DFT results

compound  symmetry  case  functional  remark  result
Zr3Ru3VSi2  P-62m  (10-10) surface, 17.2 Å film  PBE  -  electronic DOS in a window of about ±0.2 eV centered on the Fermi energy 0.791 states/eV per atom
Ti2NbN3  Immm  (010) face, 6.5 Å film  RPBE  -  electronic DOS in a window of about ±0.2 eV centered on the Fermi energy 0.426 states/eV per atom
MgZnSSe  R3m  -  HSE06@PBE  -  computed lowest direct band-gap energy E_dir 2.723 eV
Ru2Pt  R32  Au replacing Ru (next to 6 Pt and 6 Ru), 1 in 16  MACE-MPA-0 (machine-learned potential)  -  substitution energy 1.28 eV
Mn2Ru3  Immm  (001) surface, 19.9 Å film  PBE  not the ground state  ⟨dNN⟩ 2.582 Å; vertical distance between the film's topmost and bottommost nuclei 18.32 Å; shortest nearest-neighbor distance 2.529 Å
Mg5ZnO6  Cmmm  (010) face, 6.3 Å film  LAK  doubtful: it includes the strain energy of another functional's geometry  surface energy 1.04 J m⁻²
NbSi3C4  P3m1  -  GFN1-xTB (tight binding)  -  electronic DOS in a window of about ±0.4 eV centered on the Fermi energy 0.447 states/eV per atom
InAlN2  R3m  S substituting for N (next to 1 Al and 3 In), 1 in 14  SevenNet-l3i5 (machine-learned potential)  -  substitution energy 0.65 eV
carbon (C)  -  two-dimensional crystal  PBE+D3  -  computed HOMO-LUMO gap 0.000 eV
NaLiNb4O10  C2/m  -  BLYP  -  electronic DOS in a window of about ±0.4 eV centered on the Fermi energy 0.192 states/eV per atom
AlInB6N4P4  Pm  -  revTPSS  doubtful: it includes the strain energy of another functional's geometry  ΔH_mix relative to InB3N2P2 (P21/m) and AlB3N2P2 (P21/m) 17.61 meV/atom
niobium iron antimonide half-Heusler  -  (110) face, 4.2 Å film  r²SCAN  -  surface energy 1.98 J m⁻²
monoclinic copper germanium sulfide  -  (010) face, 11.1 Å film  PBEsol  -  surface energy 0.50 J m⁻²
Ga7As2P2Sb3  P1  -  PBE  -  density 5.004 g cm⁻³; ⟨dNN⟩ 2.476 Å; lattice parameter along the a axis 7.179 Å; b lattice parameter 7.187 Å; unit cell dimension c 7.192 Å; avg. distance from As to its 4 NNs 2.504 Å
CeNi2GaAs  I4mm  -  r²SCAN  doubtful: it includes the strain energy of another functional's geometry  E_f -0.73 eV/atom
ZrHfS2Se2  P-3m1  -  PBEsol  -  computed HOMO-LUMO gap 0.059 eV